Calculated properties

gas-phase reaction CH2F2 → CH2F + F / ωB97M(2)//PBE0-D3(BJ) / bond dissociation enthalpy at 298 K 496.0 kJ/mol
gas-phase reaction Sc(Me-amd)Cp2 → Sc(CH3NC(CH3)NCH2)Cp2 + H, Me-amd: N,N'-dimethylacetamidinate / r2SCAN-D4//PBE0-D3(BJ) (remark: not checked against measurements) / reaction enthalpy at 298 K 334.9 kJ/mol
Al vacancy on Al-terminated fluorite PtAl2(111), most stable termination, unreconstructed / r2SCAN (remark: this method missed its lab check on pure metals' adatoms) / migration barrier 1.04 eV / activation energy of diffusion, formation plus migration (stoichiometric crystal at 300 °C) 2.13 eV
monoclinic ZrO<sub>2</sub> (P2<sub>1</sub>/c), Mg-for-Zr substitution next to an O vacancy defect (Mg<sub>Zr</sub>–Vac<sub>O</sub>), charge state 0, at the O site coordinated by 3 Zr at 2.05–2.16 Å / r2SCAN (remark: such values missed their lab check) / initial-state O 1s binding-energy shift from the perfect crystal (one atom 3.2 Å from the defect's centre, the higher in value of 2 sorts there) 0.08 eV / initial-state O 1s binding-energy shift from the perfect crystal (one atom 3.4 Å from the defect's centre) 0.15 eV / initial-state O 1s binding-energy shift from the perfect crystal (one atom 3.5 Å from the defect's centre, the lower in value of 2 sorts there) 0.01 eV / initial-state O 1s binding-energy shift from the perfect crystal (one atom 3.5 Å from the defect's centre, the higher in value of 2 sorts there) 0.31 eV / initial-state O 1s binding-energy shift from the perfect crystal (one atom 3.6 Å from the defect's centre) 0.17 eV / initial-state O 1s binding-energy shift from the perfect crystal (one atom 3.7 Å from the defect's centre) 0.09 eV
W(C<sub>2</sub>H<sub>5</sub>)F<sub>2</sub>* → W(C<sub>2</sub>H<sub>5</sub>)F* + F* on W(110) / RPBE//rev-vdW-DF2 / activation barrier from the adsorbed reactant 0.28 eV
Zr substituting for Al at the Σ3 (112)[1-10] symmetric tilt grain boundary in CsCl-type NiAl, substituting on the most open Al site, one solute atom per 0.80 nm² / r2SCAN (remark: not checked against measurements) / segregation energy from a substitutional site in bulk NiAl (negative if bound) -0.17 eV
gas-phase dissociative ionization e⁻ + GeCl3(OMe) → GeCl3 + OCH3⁺ (rearranged) + 2 e⁻ / PBE0-D3(BJ)//ωB97X-D3(BJ) (remark: not checked against measurements) / thermochemical threshold energy at 0 K 10.76 eV
Al<sub>3</sub>YN<sub>4</sub> (Cm), F-for-N substitution (F<sub>N</sub>), alloy with ordered site occupancy, 2a crystallographic site with 4 adjacent aluminum atoms, 2.02 Å away on average / DD-RSH-CAM (remark: this charge state isn't settled) / distance from the F atom to its nearest neighbour, Al (charge +2) 1.92 Å / displacement of the F atom from the lattice site (charge +2) 0.56 Å / distance from the F atom to its nearest neighbour, Al (charge 0) 1.91 Å / displacement of the F atom from the lattice site (charge 0) 1.08 Å
rutile TiO2 (P42/mnm), Cu on Ti's site, with the pure elements as reservoirs / rev-vdW-DF2 with HSE06 band edges (remark: not checked against measurements) / formation energy with Fermi level in mid gap 8.09 eV / most stable charge with Fermi level in mid gap -2 e
freestanding HfO<sub>2</sub> membrane with (101) faces and 5 cation layers, derived from the tetragonal P42/nmc polymorph, indexed in a 3.6 × 3.6 × 5.2 Å basis, double-sided H<sub>2</sub>O adsorption, 6 per side per 45 Å² cell / LDA on r2SCAN+rVV10 geometries (remark: the same calculation in r2SCAN+rVV10 missed its lab check) / surface energy (mean of both faces, relative to the crystal and free H2O at 0 K) -1.47 J/m² / energy change from the bare film (per H2O taken up, negative if favorable) -1.372 eV
B-substituted wurtzite Al<sub>0.67</sub>Sc<sub>0.33</sub>N (4.17% cation-site substitution), zero stress, one Al<sub>30</sub>Sc<sub>16</sub>B<sub>2</sub>N<sub>48</sub> SQS supercell, coherent switching path through the planar layered-hexagonal structure / r2SCAN+rVV10 / spontaneous polarization (half the charge switched along c) 108.6 μC/cm² / mean travel of the anions relative to the cations 1.013 Å / effective charge of an anion over its travel -3.03 e
MoOI<sub>2</sub>* → MoOI* + I* on Mo(111) / r2SCAN+rVV10//rev-vdW-DF2 (remark: the same calculation in rev-vdW-DF2 missed its lab check; a bond is so stretched that an adsorbate may be little more than its pieces) / activation barrier from the adsorbed reactant 0.20 eV